When HfMnPdRh (F-43m) is calculated with SCAN, the net moment is 1.2 μB per atom.
We ran mTASK on Mg₃Mn₃Se₄Te₂ (#156) (same cell size and shape as Mg₃Zn₃Se₄Te₂) and found that its net moment is 1.2 μB per atom.
We ran hybrid DFT (HSE06) on Mg₄MnSe₂Te₃ (#44) (remark: not the ground state) and found that its net moment is 0.5 μB per atom.
We ran DFT (r2SCAN) on Ir4Co (R-3m) and found that its net moment is 0.4 μB per atom.
We ran DFT (r2SCAN) on LiNi (#166) (same cell size and shape as MgNi) and found that its net moment is 0.3 μB per atom.
We ran DFT (LDA) on Ti₃Co₂Cu (#123) and found that its net moment is 0.0 μB per atom.
We ran DFT (PBEsol) on NiCu (Pm-3m) and found that its net moment is 0.1 μB per atom.
When LiNiBr₄ (#82) is calculated with DFT (r2SCAN) (remark: not the ground state), the net moment is 0.5 μB per atom.
When 2H-VSe2 (P63/mmc) is calculated with rVV10, the net moment is 0.3 μB per atom.
When MnSb₂ (#140) is calculated with rev-vdW-DF2, the net moment is 0.9 μB per atom.
When Ru₂Cu₂Co (#71) is calculated with DFT (PBEsol), the net moment is 0.2 μB per atom.
We ran r2SCAN+SOC on O (#136) (under 3 GPa pressure) and found that its net moment is 1.0 μB per atom.
When BaGd₂O₃ (#12) is calculated with optPBE-vdW, the net moment is 0.0 μB per atom.
When SrZrCo₂ (#123) is calculated with PBEsol+SOC, the net moment is 0.2 μB per atom.
We ran HSE12s on CoCu2In2 (P3m1) (at 4 GPa) (remark: doubtful: the cell isn't fully relaxed) and found that its net moment is 0.4 μB per atom.
When Mn₂Al₂SiGe (#74) is calculated with DFT (PBEsol), the net moment is 0.5 μB per atom.
When K₂CoF₂Br₂ (#12) is calculated with DFT (r2SCAN), the net moment is 0.4 μB per atom.
When CsNa₂CeCl₆ (#146) is calculated with r2SCAN+SOC, the net moment is 0.1 μB per atom.
We ran LDA (VWN) on CaEuSn4 (P2/m) and found that its net moment is 1.2 μB per atom.
We ran hybrid DFT (HSE06) on MgCdCu2O4 (R3m) and found that its net moment is 0.2 μB per atom.
We ran TPSS on Ni₂Bi (#227) and found that its net moment is 0.2 μB per atom.
We ran SCAN+rVV10 on FeRhCoSi (#216) (-2% [001] uniaxial strain) and found that its net moment is 1.4 μB per atom.
When VTi₂Se₆ (#148) is calculated with optB88-vdW+SOC, the net moment is 0.1 μB per atom.
We ran HISS on MoRh₂Al (#139) and found that its net moment is 0.2 μB per atom.